Computed values

Within HSE06@PBE, Al3P2As (space group P3m1) (-2.4% uniaxial strain along [0001]) is found to have a computed Eg of 2.04 eV. rhombohedral Br1 Cl1 Li1 Na1 (space group No. 160) was studied in PET-MAD-S 1.6 (machine-learned potential) (remark: without LO-TO splitting), where its highest Γ-point phonon frequency equals 311 cm-1. trigonal B1 Ga2 In1 N4 (space group No. 156) (at 4 GPa) was studied in PBE0@PBE, where its computed Eg equals 2.78 eV. trigonal Li2ScAlO4 (lithium scandium aluminum oxide) (space group No. 164) was studied in rigid-ion Morse (force field), where its average volume per atom equals 11.5 Å^3/atom. Within optB88-vdW, Cu4ICl3 (space group P-43m) (-1% biaxial strain in the (111) plane) is found to have an orientationally averaged effective hole mass (harmonic average) of 0.677 m_e, a strain-induced change in total energy of 1.062 meV per atom and a mean biaxial stress (tension positive) of -0.638 GPa. AuCuSn2 (space group Pnnm) (-1% uniaxial strain along [010]) was studied in DFT (r2SCAN), where its unit cell dimension a equals 5.280 angstrom, its b equals 7.216 angstrom, its lattice parameter c equals 4.374 angstrom, its density ρ equals 9.924 g/cm^3, its ⟨dNN⟩ equals 2.690 angstrom and its shortest Cu–neighbor distance in the first coordination shell equals 2.640 angstrom. Within DFT (r2SCAN), 2H-copper gallium oxide (space group No. 194) (+2% biaxial strain in the (0001) plane) is found to have a strain-induced change in total energy of 8.001 meV per atom and a mean biaxial stress (tension positive) of 5.677 GPa. A two-dimensional crystal of cobalt dibromide (CoBr2) was studied in PET-OMat-S (machine-learned potential) (remark: without LO-TO splitting), where its highest Γ-point phonon frequency equals 190 cm-1.